Simulation summary

InGaZnO₄ in No. 10, Zn-on-Ga antisite next to a Sn-on-Ga substitution, Ga and Zn ordered in rows, charge +1, spin 1/2, about C1 symmetry, nucleus: Zn with 4 O at 1.95 to 2.11 Å, part of the defect, 2.11 Å from the atom with the most spin / r2SCAN on HSE06 geometries (remark: the isotropic part lacks core polarization) / isotropic ⁶⁷Zn hyperfine coupling a -10.6 MHz / axial ⁶⁷Zn hyperfine coupling b (A∥ = a + 2b) -0.70 MHz
wurtzite ZnO in P63mc, Cu on Zn's site next to interstitial Li, charge +1, spin 1/2, about C1 symmetry, nucleus: Zn with 4 O at 1.90 to 2.03 Å and 1 Li at 2.42 Å, 3.49 Å from the atom with the most spin / PBEsol on HSE06 geometries (remark: the isotropic part lacks core polarization) / isotropic ⁶⁷Zn hyperfine coupling a -3.73 MHz / axial ⁶⁷Zn hyperfine coupling b (A∥ = a + 2b) -0.41 MHz
beta-Ga₂O₃, Zn-on-Ga substitution next to a Fe-on-Ga substitution, charge +1, spin 3/2, on the Ga site with 4 O at a mean 1.84 Å and the Ga site with 6 O at a mean 2.00 Å, about C1 symmetry, nucleus: Zn with 4 O at 1.88 to 2.07 Å, part of the defect, 3.43 Å from the atom with the most spin / DD-PBE0 on HSE06 geometries (remark: the ground state is unsure; the isotropic part lacks core polarization) / isotropic ⁶⁷Zn hyperfine coupling a -0.15 MHz / axial ⁶⁷Zn hyperfine coupling b (A∥ = a + 2b) 0.42 MHz